Relaxed structures from a DFT study of a Si dangling bond (backed by three C) near the interface of SiO2 on the polar faces of 4H-SiC (model 3)

They can include metastable forms and reference structures, such as a clean host or a free molecule. Learned potentials proposed many of the starting structures, and made any amorphous part.

A reaction's end (C91H9O63Si119, net moment 1 μB), relaxed in r2SCAN:
282
Lattice="11.0972 0 0 -0.4268 11.089 0 -0.2774 0.1456 26.3739" pbc="T T T"
C 4.122 4.498 0.597
C 3.273 7.487 0.581
C 0.036 0.055 0.736
C 8.031 0.791 0.66
C 5.027 1.528 0.687
C 1.957 2.186 0.74
C 10.127 3.014 0.716
C 7.133 3.767 0.666
C 1.153 5.223 0.732
C 6.311 6.711 0.749
C 5.508 9.648 0.667
C 9.296 5.969 0.78
C 0.332 8.175 0.779
C 8.508 8.986 0.808
C 2.414 10.412 0.829
Si 3.714 2.754 1.223
Si 9.77 1.265 1.262
Si 6.736 2.029 1.297
Si 0.724 3.5 1.322
Si 8.847 4.244 1.308
Si 5.848 4.984 1.293
Si 2.864 5.741 1.255
Si 8.028 7.206 1.33
Si 5.012 7.943 1.29
Si 4.188 10.886 1.27
Si -0.106 6.458 1.355
Si 2.027 8.659 1.362
Si 10.228 9.448 1.394
Si 7.173 10.187 1.358
Si 1.623 0.546 1.607
C 9.728 1.277 3.189
C 6.725 2.022 3.188
C 3.72 2.761 3.154
C 0.745 3.499 3.217
C 8.853 4.237 3.204
C 5.857 4.981 3.184
C 2.882 5.731 3.168
C -0.099 6.46 3.24
C 8.015 7.218 3.218
C 5.008 7.942 3.188
C 7.163 10.164 3.23
C 4.167 10.889 3.187
C 2.037 8.666 3.25
C 10.175 9.426 3.272
C 1.612 0.544 3.398
Si 6.299 0.299 3.837
Si 8.437 2.51 3.825
Si 5.435 3.256 3.808
Si 2.456 4.001 3.816
Si 10.563 4.737 3.849
Si 7.575 5.476 3.826
Si 4.582 6.216 3.82
Si 6.722 8.433 3.838
Si 3.741 9.169 3.85
Si 3.342 1.048 3.874
Si 0.309 1.794 3.894
Si 1.608 6.944 3.861
Si 9.724 7.696 3.868
Si 0.765 9.886 3.934
Si 8.878 10.653 3.862
C 6.299 0.294 5.732
C 8.435 2.511 5.726
C 5.44 3.255 5.71
C 2.46 3.999 5.723
C 10.57 4.739 5.745
C 7.576 5.475 5.724
C 4.585 6.216 5.719
C 6.72 8.427 5.733
C 3.737 9.173 5.747
C 3.327 1.044 5.762
C 0.318 1.787 5.776
C 1.609 6.95 5.755
C 9.718 7.694 5.761
C 0.759 9.9 5.809
C 8.867 10.647 5.756
Si 6.722 2.022 6.342
Si 8.862 4.243 6.349
Si 5.864 4.983 6.34
Si 1.609 0.553 6.396
Si 9.711 1.284 6.375
Si 3.739 2.773 6.36
Si 0.755 3.513 6.376
Si 2.885 5.72 6.366
Si -0.098 6.464 6.381
Si 8.006 7.2 6.36
Si 5.012 7.935 6.363
Si 2.039 8.668 6.402
Si 10.141 9.414 6.404
Si 7.154 10.148 6.363
Si 4.169 10.893 6.375
C 6.719 2.018 8.226
C 3.731 2.771 8.244
C 8.869 4.247 8.233
C 5.86 4.984 8.228
C 8.011 7.202 8.246
C 1.603 0.553 8.291
C 9.713 1.279 8.253
C 0.759 3.511 8.267
C 2.881 5.723 8.259
C -0.093 6.473 8.274
C 5.007 7.932 8.253
C 2.032 8.673 8.293
C 10.142 9.418 8.297
C 7.154 10.139 8.252
C 4.16 10.89 8.258
Si 7.153 3.752 8.831
Si 10.986 0.057 8.925
Si 8.006 0.781 8.858
Si 5.001 1.535 8.866
Si 2.038 2.281 8.914
Si 10.144 3.002 8.871
Si 4.15 4.488 8.882
Si 1.179 5.237 8.906
Si 9.296 5.978 8.877
Si 6.304 6.71 8.862
Si 3.304 7.437 8.917
Si 0.326 8.195 8.941
Si 8.44 8.914 8.916
Si 5.442 9.656 8.879
Si 2.454 10.401 8.912
C 7.998 0.769 10.733
C 7.157 3.755 10.695
C 6.31 6.713 10.74
C 10.979 0.066 10.836
C 4.99 1.534 10.75
C 2.04 2.287 10.824
C 10.143 2.993 10.752
C 4.141 4.488 10.777
C 1.173 5.239 10.806
C 9.312 5.983 10.766
C 3.293 7.432 10.829
C 8.449 8.905 10.834
C 5.438 9.649 10.766
C 2.449 10.405 10.807
C 0.33 8.209 10.864
Si 6.717 2.022 11.28
Si 8.875 4.246 11.311
Si 5.869 4.984 11.305
Si 1.601 0.558 11.438
Si 9.662 1.292 11.425
Si 0.735 3.515 11.411
Si 8.016 7.158 11.433
Si 5.018 7.918 11.389
Si 7.148 10.138 11.386
Si 4.166 10.891 11.385
Si 3.756 2.778 11.463
Si 2.867 5.701 11.473
Si -0.09 6.476 11.46
Si 2.043 8.697 11.49
Si 10.144 9.438 11.513
C 6.711 2.002 13.09
C 8.9 4.259 13.135
C 5.85 4.99 13.123
C 1.602 0.591 13.323
C 0.704 3.52 13.293
C 5.021 7.885 13.266
C 7.133 10.114 13.266
C 4.184 10.887 13.269
C 9.607 1.304 13.356
C 3.788 2.783 13.444
C 2.861 5.679 13.435
C -0.059 6.481 13.379
C 8.011 7.111 13.365
C 2.072 8.724 13.427
C 10.15 9.475 13.482
Si 6.314 0.341 13.767
Si 0.237 1.798 13.846
Si 6.729 8.357 13.845
Si 3.356 1.028 13.915
Si 8.277 2.659 13.862
Si 5.641 3.303 13.89
Si 10.508 4.759 13.895
Si 7.528 5.266 13.884
Si 4.627 6.141 13.865
Si 2.385 3.917 14.041
Si 1.647 6.997 14.039
Si 9.714 7.684 13.985
Si 3.843 9.166 13.956
Si 8.769 10.669 14.001
Si 0.804 9.998 14.073
C 7.155 3.73 15.111
O 6.43 0.572 15.384
O 3.425 0.841 15.538
O 0.095 1.863 15.46
O 10.204 4.822 15.525
O 4.851 5.947 15.478
O 6.688 8.261 15.483
O 4.205 9.153 15.591
O 8.437 10.678 15.644
O 2.057 3.634 15.674
O 1.771 7.199 15.675
O 1.011 10.244 15.723
H 7.161 3.726 16.197
Si 1.023 2.646 16.524
Si 5.512 8.757 16.502
Si 7.081 11.12 16.456
Si 2.409 0.165 16.6
H 8.329 8.118 16.594
Si 10.503 4.875 17.116
Si 4.692 6.046 17.076
H 9.434 9.002 17.146
Si 1.85 6.755 17.232
O 9.046 8.126 17.24
O 1.713 1.443 17.341
O 6.264 9.968 17.277
O 7.897 1.21 17.466
O 0.021 3.429 17.518
O 0.564 5.889 17.506
O 3.157 5.854 17.482
O 5.177 7.541 17.509
O 5.506 4.871 17.803
O 2.743 10.53 17.814
O 9.311 5.422 18.058
O 1.842 7.854 18.416
Si 7.602 1.676 18.966
O 7.038 3.187 19.013
Si 5.727 4.112 19.213
Si 9.632 6.281 19.43
Si 2.599 10.53 19.43
O 10.543 7.639 19.477
O 4.471 3.18 19.634
O 6.533 0.686 19.692
Si 0.937 8.214 19.73
O 9.002 1.612 19.777
O 1.174 9.83 19.835
O 3.847 9.614 19.93
O 8.19 6.677 20.021
O 3.082 0.939 20.062
O 5.984 5.228 20.349
O 10.431 5.184 20.355
O 5.9 7.883 20.501
Si 3.856 2.182 20.767
Si 6.786 6.562 20.789
Si 4.8 8.936 21.049
O 1.412 7.629 21.173
Si 6.29 0.607 21.307
Si 9.066 1.696 21.385
O 5.037 1.55 21.681
O 2.924 3.042 21.761
O 9.432 3.19 21.828
Si 10.366 4.506 21.812
O 5.599 10.166 21.762
O 10.135 0.657 21.995
O 7.616 1.245 21.983
O 2.828 5.692 22.096
O 3.857 8.121 22.067
Si 2.507 7.269 22.304
O 0.704 4.157 22.444
O 7.109 6.4 22.373
Si 2.305 4.254 22.626
O 9.647 5.565 22.779
O 8.74 9.638 23.248
Si 8.26 6.003 23.427
Si 9.505 11.057 23.435
O 2.03 7.59 23.858
O -0.123 11.017 24.105
O 2.707 4.19 24.212
O 8.672 7.282 24.31
Si 8.061 8.743 24.415
O 9.036 0.833 24.457
O 7.768 4.918 24.492
O 6.454 8.62 24.516
O 5.28 4.128 24.601
O 7.15 2.434 24.655
O 3.962 9.116 24.684
O 5.963 11.107 24.657
O 4.091 6.408 24.758
Si 3.177 7.732 25.049
Si 3.921 4.824 25.104
Si 7.598 0.994 25.18
Si 6.761 3.88 25.187
Si 5.389 9.678 25.185
Si 0.823 0.392 25.553
O 1.363 1.967 25.693
O 8.542 9.444 25.783
O 1.746 10.548 25.778
H 4.757 1.656 25.961
H 9.883 3.184 25.991
H 0.823 5.363 26.007
H 6.052 6.855 26.027
H 9.054 6.13 26.066
H 0.054 8.332 26.055

A reaction's end (C91H9O63Si119, net moment 1 μB), relaxed in r2SCAN:
282
Lattice="11.0972 0 0 -0.4268 11.089 0 -0.2774 0.1456 26.3739" pbc="T T T"
C 4.122 4.5 0.595
C 3.272 7.489 0.579
C 0.036 0.056 0.736
C 8.03 0.792 0.66
C 5.028 1.529 0.686
C 1.958 2.188 0.74
C 10.128 3.016 0.717
C 7.134 3.768 0.667
C 1.153 5.224 0.733
C 6.311 6.712 0.747
C 5.507 9.648 0.664
C 9.296 5.97 0.781
C 0.331 8.176 0.779
C 8.508 8.987 0.809
C 2.414 10.413 0.83
Si 3.714 2.755 1.225
Si 9.771 1.267 1.264
Si 6.736 2.031 1.299
Si 0.725 3.501 1.325
Si 8.848 4.246 1.311
Si 5.849 4.985 1.295
Si 2.864 5.742 1.256
Si 8.028 7.207 1.332
Si 5.011 7.944 1.29
Si 4.187 10.888 1.27
Si -0.106 6.46 1.357
Si 2.027 8.661 1.365
Si 10.228 9.449 1.396
Si 7.172 10.188 1.359
Si 1.623 0.548 1.609
C 9.728 1.279 3.188
C 6.725 2.025 3.187
C 3.721 2.764 3.154
C 0.746 3.501 3.218
C 8.853 4.239 3.205
C 5.858 4.983 3.184
C 2.883 5.733 3.167
C -0.098 6.462 3.24
C 8.015 7.219 3.217
C 5.008 7.943 3.186
C 7.163 10.166 3.23
C 4.167 10.891 3.186
C 2.038 8.668 3.251
C 10.175 9.428 3.272
C 1.613 0.546 3.399
Si 6.299 0.302 3.837
Si 8.438 2.511 3.827
Si 5.435 3.259 3.81
Si 2.457 4.004 3.819
Si 7.575 5.478 3.828
Si 4.582 6.218 3.823
Si 6.722 8.434 3.838
Si 3.343 1.051 3.876
Si 0.31 1.796 3.897
Si 10.564 4.739 3.851
Si 1.609 6.946 3.863
Si 9.725 7.698 3.87
Si 3.742 9.171 3.851
Si 0.766 9.889 3.936
Si 8.878 10.655 3.863
C 6.299 0.298 5.729
C 8.436 2.513 5.725
C 5.441 3.259 5.711
C 2.461 4.002 5.725
C 10.572 4.741 5.746
C 7.577 5.477 5.724
C 4.586 6.218 5.721
C 6.721 8.429 5.732
C 3.741 9.175 5.746
C 3.328 1.048 5.763
C 0.32 1.79 5.778
C 1.611 6.952 5.755
C 9.719 7.696 5.761
C 0.761 9.903 5.809
C 8.869 10.649 5.755
Si 6.723 2.025 6.343
Si 8.863 4.244 6.35
Si 5.865 4.986 6.344
Si 1.61 0.555 6.399
Si 9.712 1.286 6.378
Si 3.74 2.776 6.363
Si 0.756 3.516 6.381
Si 2.886 5.723 6.371
Si -0.096 6.466 6.384
Si 8.007 7.201 6.362
Si 5.014 7.938 6.365
Si 2.043 8.671 6.402
Si 10.143 9.416 6.406
Si 7.154 10.152 6.359
Si 4.171 10.896 6.376
C 6.72 2.021 8.227
C 3.732 2.774 8.246
C 8.87 4.248 8.23
C 5.862 4.987 8.232
C 8.014 7.203 8.246
C 7.153 10.145 8.243
C 1.605 0.556 8.293
C 9.716 1.282 8.254
C 0.76 3.516 8.271
C 2.882 5.726 8.264
C -0.09 6.476 8.274
C 5.011 7.934 8.255
C 2.039 8.677 8.289
C 10.145 9.42 8.295
C 4.162 10.893 8.259
Si 7.156 3.755 8.834
Si 10.988 0.057 8.931
Si 8.007 0.783 8.857
Si 5.002 1.538 8.867
Si 2.038 2.285 8.917
Si 10.145 3.005 8.875
Si 4.152 4.491 8.887
Si 1.179 5.242 8.918
Si 9.299 5.977 8.878
Si 6.309 6.713 8.87
Si 3.308 7.44 8.92
Si 0.334 8.197 8.94
Si 8.438 8.921 8.908
Si 5.445 9.659 8.879
Si 2.457 10.403 8.913
C 8 0.773 10.731
C 7.16 3.756 10.699
C 6.324 6.716 10.748
C 4.992 1.536 10.752
C 2.04 2.29 10.828
C 10.145 2.994 10.757
C 4.143 4.492 10.782
C 1.168 5.25 10.819
C 9.317 5.973 10.761
C 3.302 7.435 10.835
C 8.439 8.917 10.81
C 5.44 9.652 10.767
C 2.454 10.409 10.81
C 10.552 11.145 10.84
C 0.354 8.214 10.853
Si 6.719 2.024 11.28
Si 8.876 4.247 11.319
Si 5.876 4.988 11.309
Si 1.598 0.558 11.435
Si 9.668 1.29 11.421
Si 0.735 3.523 11.414
Si 8.056 7.171 11.438
Si 5.03 7.916 11.386
Si 7.153 10.142 11.376
Si 4.169 10.894 11.386
Si 3.756 2.781 11.464
Si 2.865 5.705 11.475
Si -0.111 6.506 11.478
Si 2.053 8.699 11.488
Si 10.137 9.4 11.513
C 6.712 1.996 13.09
C 8.899 4.261 13.146
C 5.85 4.979 13.127
C 1.608 0.597 13.324
C 0.706 3.523 13.299
C 5.029 7.884 13.271
C 7.143 10.112 13.263
C 4.191 10.886 13.274
C 9.61 1.31 13.354
C 2.865 5.682 13.444
C -0.044 6.479 13.423
C 8.001 7.097 13.371
C 2.083 8.728 13.437
C 3.787 2.783 13.452
C 10.168 9.504 13.496
Si 9.707 7.71 13.707
Si 6.322 0.337 13.767
Si 0.238 1.801 13.845
Si 6.733 8.356 13.833
Si 3.359 1.028 13.914
Si 8.276 2.656 13.865
Si 5.64 3.294 13.892
Si 10.509 4.758 13.905
Si 7.518 5.255 13.909
Si 4.634 6.136 13.863
Si 2.385 3.92 14.046
Si 3.859 9.166 13.961
Si 8.78 10.682 13.992
Si 1.66 7 14.053
Si 0.815 10.01 14.066
C 7.146 3.698 15.119
O 6.446 0.544 15.39
O 3.417 0.828 15.54
O 0.093 1.866 15.462
O 10.192 4.813 15.535
O 4.853 5.954 15.481
O 6.756 8.252 15.488
O 4.26 9.143 15.596
O 8.463 10.657 15.645
O 2.052 3.639 15.686
O 1.785 7.223 15.695
O 9.483 7.784 15.703
O 0.993 10.234 15.732
H 8.517 7.905 15.876
H 9.921 8.556 16.095
H 7.157 3.699 16.204
Si 1.016 2.648 16.528
Si 5.564 8.744 16.504
Si 7.11 11.112 16.454
Si 2.395 0.164 16.6
Si 10.513 4.877 17.113
Si 4.719 6.041 17.076
Si 1.874 6.751 17.24
O 1.705 1.443 17.346
O 6.325 9.944 17.29
O 7.915 1.206 17.465
O 0.011 3.428 17.53
O 0.59 5.875 17.5
O 3.187 5.869 17.507
O 5.236 7.526 17.513
O 5.525 4.858 17.798
O 2.727 10.522 17.812
O 9.325 5.488 18.039
O 1.835 7.848 18.43
Si 7.611 1.665 18.965
O 7.05 3.178 19.019
Si 5.735 4.098 19.208
O 10.511 7.651 19.416
Si 2.59 10.527 19.426
Si 9.635 6.264 19.457
O 4.476 3.168 19.623
O 6.537 0.675 19.687
Si 0.917 8.216 19.726
O 9.007 1.598 19.781
O 1.162 9.829 19.837
O 3.842 9.611 19.917
O 8.185 6.679 20.019
O 3.075 0.934 20.06
O 5.988 5.215 20.346
O 10.44 5.176 20.364
O 5.888 7.869 20.511
Si 3.855 2.178 20.76
Si 6.778 6.551 20.796
Si 4.783 8.929 21.044
O 1.354 7.621 21.176
Si 6.286 0.597 21.302
Si 9.061 1.687 21.389
O 5.035 1.543 21.672
O 2.928 3.047 21.749
O 9.415 3.189 21.823
Si 10.364 4.49 21.827
O 5.586 10.156 21.756
O 10.137 0.658 22.001
O 7.612 1.231 21.981
O 3.816 8.121 22.044
O 2.79 5.694 22.09
Si 2.469 7.271 22.302
O 7.112 6.385 22.374
O 0.698 4.126 22.451
Si 2.301 4.247 22.626
O 9.652 5.566 22.777
O 8.739 9.639 23.248
Si 8.264 5.998 23.433
Si 9.504 11.057 23.442
O 2.013 7.598 23.858
O -0.124 11.016 24.109
O 2.715 4.184 24.206
O 8.672 7.282 24.305
Si 8.058 8.744 24.416
O 9.032 0.837 24.456
O 7.782 4.907 24.492
O 6.451 8.617 24.511
O 5.287 4.145 24.597
O 7.138 2.431 24.653
O 4.076 6.41 24.747
O 3.961 9.114 24.675
O 5.964 11.103 24.653
Si 3.168 7.736 25.048
Si 3.922 4.827 25.104
Si 7.594 0.994 25.183
Si 6.762 3.879 25.191
Si 5.386 9.676 25.184
Si 0.824 0.393 25.557
O 1.364 1.968 25.692
O 8.539 9.445 25.782
O 1.747 10.548 25.778
H 4.757 1.658 25.961
H 9.884 3.185 25.992
H 0.822 5.365 26.007
H 6.052 6.856 26.026
H 9.056 6.13 26.067
H 0.054 8.334 26.055

A reaction's end (C91H9O63Si119, net moment 1 μB), relaxed in r2SCAN:
282
Lattice="11.0972 0 0 -0.4268 11.089 0 -0.2774 0.1456 26.3739" pbc="T T T"
C 4.121 4.499 0.595
C 3.27 7.488 0.579
C 0.035 0.055 0.738
C 8.029 0.791 0.661
C 5.026 1.528 0.688
C 1.956 2.187 0.741
C 10.126 3.015 0.718
C 7.133 3.767 0.667
C 1.151 5.224 0.733
C 6.309 6.712 0.749
C 5.506 9.648 0.665
C 9.294 5.97 0.782
C 0.33 8.176 0.781
C 8.507 8.986 0.81
C 2.412 10.413 0.831
Si 3.713 2.755 1.224
Si 9.769 1.266 1.264
Si 6.735 2.03 1.298
Si 0.723 3.501 1.325
Si 8.846 4.245 1.311
Si 5.847 4.984 1.294
Si 2.862 5.742 1.254
Si 8.026 7.207 1.332
Si 5.009 7.944 1.29
Si 4.186 10.887 1.271
Si -0.108 6.459 1.357
Si 2.025 8.66 1.364
Si 10.226 9.449 1.396
Si 7.171 10.187 1.359
Si 1.622 0.547 1.61
C 9.726 1.278 3.19
C 6.724 2.024 3.189
C 3.719 2.763 3.155
C 0.744 3.501 3.219
C 8.852 4.239 3.206
C 5.856 4.982 3.184
C 2.881 5.732 3.168
C -0.1 6.461 3.242
C 8.013 7.219 3.219
C 5.006 7.943 3.188
C 7.162 10.165 3.231
C 4.166 10.89 3.188
C 2.036 8.668 3.252
C 10.174 9.428 3.274
C 1.611 0.545 3.4
Si 6.298 0.3 3.839
Si 8.436 2.511 3.827
Si 5.434 3.258 3.81
Si 2.455 4.003 3.818
Si 7.574 5.477 3.828
Si 4.58 6.217 3.822
Si 6.72 8.434 3.839
Si 3.341 1.05 3.876
Si 0.308 1.795 3.897
Si 10.562 4.738 3.851
Si 1.607 6.946 3.862
Si 9.723 7.698 3.87
Si 3.74 9.171 3.852
Si 0.764 9.888 3.936
Si 8.876 10.654 3.864
C 6.298 0.296 5.734
C 8.434 2.513 5.728
C 5.44 3.257 5.712
C 2.46 4.002 5.725
C 10.57 4.741 5.747
C 7.575 5.477 5.726
C 4.584 6.218 5.721
C 6.719 8.429 5.734
C 3.737 9.175 5.749
C 3.327 1.047 5.764
C 0.318 1.789 5.778
C 1.609 6.952 5.757
C 9.717 7.696 5.762
C 0.759 9.902 5.81
C 8.867 10.649 5.757
Si 6.721 2.024 6.344
Si 5.863 4.985 6.343
Si 1.609 0.554 6.399
Si 9.711 1.286 6.378
Si 3.739 2.775 6.363
Si 0.755 3.516 6.38
Si 8.861 4.245 6.352
Si 2.885 5.722 6.37
Si -0.098 6.466 6.383
Si 8.005 7.201 6.362
Si 5.012 7.937 6.365
Si 2.039 8.671 6.405
Si 10.141 9.416 6.407
Si 7.154 10.15 6.365
Si 4.169 10.895 6.377
C 6.719 2.02 8.228
C 3.732 2.773 8.246
C 8.869 4.249 8.235
C 5.86 4.986 8.231
C 8.011 7.204 8.247
C 1.603 0.555 8.293
C 9.714 1.281 8.255
C 0.759 3.515 8.271
C 2.88 5.725 8.263
C -0.093 6.476 8.275
C 5.008 7.934 8.256
C 2.033 8.675 8.295
C 10.143 9.42 8.299
C 7.154 10.142 8.253
C 4.16 10.893 8.26
Si 7.153 3.754 8.834
Si 10.987 0.059 8.928
Si 8.006 0.784 8.86
Si 5.001 1.537 8.869
Si 2.039 2.284 8.916
Si 10.144 3.005 8.873
Si 4.151 4.49 8.886
Si 1.177 5.241 8.913
Si 9.297 5.981 8.88
Si 6.305 6.713 8.866
Si 3.304 7.439 8.921
Si 0.327 8.196 8.944
Si 8.44 8.917 8.916
Si 5.442 9.658 8.882
Si 2.455 10.403 8.915
C 7.999 0.772 10.734
C 7.157 3.757 10.698
C 6.314 6.717 10.746
C 10.979 0.068 10.839
C 4.991 1.536 10.754
C 2.041 2.29 10.825
C 10.144 2.995 10.754
C 4.142 4.491 10.78
C 1.171 5.244 10.816
C 9.314 5.986 10.767
C 3.295 7.435 10.832
C 8.45 8.908 10.83
C 5.438 9.651 10.768
C 2.451 10.408 10.811
C 0.332 8.211 10.867
Si 6.718 2.024 11.285
Si 8.875 4.249 11.312
Si 5.871 4.988 11.31
Si 1.602 0.561 11.441
Si 9.663 1.295 11.428
Si 0.736 3.517 11.414
Si 8.02 7.163 11.437
Si 5.019 7.921 11.393
Si 7.149 10.141 11.385
Si 4.167 10.893 11.392
Si 3.757 2.781 11.468
Si 2.868 5.704 11.477
Si -0.092 6.481 11.472
Si 2.045 8.699 11.495
Si 10.144 9.44 11.512
C 6.712 2.005 13.096
C 8.901 4.26 13.133
C 5.855 4.995 13.128
C 1.603 0.593 13.325
C 0.706 3.522 13.293
C 5.024 7.888 13.269
C 7.135 10.117 13.261
C 4.187 10.89 13.276
C 9.609 1.305 13.358
C 3.789 2.787 13.45
C 2.861 5.681 13.436
C -0.071 6.495 13.403
C 8.031 7.123 13.366
C 2.077 8.727 13.433
C 10.148 9.463 13.474
Si 6.32 0.341 13.773
Si 0.237 1.8 13.849
Si 6.737 8.359 13.844
Si 3.357 1.03 13.92
Si 8.279 2.662 13.864
Si 5.644 3.308 13.894
Si 10.509 4.758 13.893
Si 7.536 5.275 13.887
Si 4.628 6.144 13.868
Si 2.384 3.919 14.046
Si 1.651 7.001 14.047
Si 9.716 7.693 14.021
Si 3.85 9.168 13.967
Si 8.774 10.665 13.991
Si 0.801 9.997 14.072
C 7.161 3.736 15.114
O 6.452 0.559 15.391
O 3.422 0.849 15.544
O 0.093 1.864 15.463
O 10.211 4.776 15.519
O 4.847 5.946 15.481
O 6.705 8.263 15.475
O 4.225 9.156 15.6
O 8.455 10.649 15.637
O 2.048 3.64 15.68
O 1.822 7.192 15.678
O 9.77 7.64 15.665
O 1.01 10.251 15.718
H 9.235 8.293 16.13
H 7.169 3.73 16.199
Si 1.01 2.653 16.531
Si 5.542 8.75 16.498
Si 7.108 11.103 16.456
Si 2.398 0.172 16.598
Si 10.51 4.885 17.101
Si 4.709 6.046 17.08
Si 1.87 6.75 17.233
O 1.707 1.451 17.345
O 6.3 9.951 17.287
O 7.923 1.199 17.462
O 0.004 3.432 17.528
O 0.594 5.867 17.496
O 3.181 5.862 17.514
O 5.207 7.536 17.511
O 5.526 4.865 17.798
O 2.729 10.531 17.811
O 9.322 5.48 18.034
H 9.99 10.408 18.046
O 1.835 7.852 18.418
Si 7.615 1.665 18.959
O 7.049 3.175 19.006
Si 5.736 4.099 19.204
Si 9.635 6.261 19.447
O 10.514 7.644 19.422
Si 2.592 10.527 19.424
O 4.479 3.167 19.62
O 6.544 0.675 19.685
Si 0.917 8.215 19.715
O 9.01 1.607 19.781
O 1.168 9.826 19.839
O 3.847 9.613 19.914
O 8.187 6.674 20.017
O 3.076 0.934 20.062
O 5.992 5.209 20.348
O 10.434 5.171 20.359
O 5.888 7.864 20.51
Si 3.859 2.177 20.757
Si 6.781 6.548 20.792
Si 4.786 8.929 21.039
O 1.363 7.617 21.166
Si 6.291 0.596 21.298
Si 9.063 1.689 21.389
O 5.04 1.542 21.669
O 2.934 3.048 21.75
O 9.419 3.187 21.833
Si 10.366 4.491 21.823
O 5.592 10.155 21.752
O 10.137 0.657 22
O 7.615 1.23 21.982
O 3.82 8.126 22.045
O 2.8 5.695 22.09
Si 2.473 7.272 22.294
O 0.703 4.131 22.446
O 7.114 6.384 22.373
Si 2.305 4.249 22.622
O 9.656 5.566 22.778
O 8.737 9.638 23.249
Si 8.266 5.997 23.43
Si 9.503 11.056 23.44
O 2.015 7.597 23.853
O -0.126 11.014 24.11
O 2.714 4.184 24.204
O 8.67 7.28 24.307
Si 8.057 8.742 24.416
O 9.032 0.835 24.458
O 7.784 4.906 24.493
O 6.45 8.617 24.515
O 5.287 4.144 24.598
O 7.138 2.43 24.655
O 3.959 9.115 24.677
O 5.963 11.103 24.655
O 4.078 6.41 24.75
Si 3.167 7.735 25.043
Si 3.921 4.827 25.101
Si 7.594 0.993 25.182
Si 6.763 3.88 25.189
Si 5.385 9.676 25.183
Si 0.822 0.392 25.556
O 1.361 1.967 25.694
O 8.539 9.442 25.784
O 1.745 10.548 25.78
H 4.756 1.657 25.962
H 9.882 3.185 25.993
H 0.819 5.364 26.008
H 6.051 6.856 26.027
H 9.053 6.13 26.068
H 0.052 8.333 26.057
